Crystal & Symmetry & Case & Method & Nearest-neighbor distance of Ar in the bulk [angstrom] & Lowdin charge of Ar, bulk [e] \\
\hline
Ta & Im-3m & argon replacing tantalum at the 71-degree mixed (1/2)⟨111⟩ dislocation, b = 1/2⟨111⟩, line direction ⟨111⟩, slip plane (110), defect spacing of 8.5 Å along the line & GGA-PBEsol & 2.61 & 0.53 \\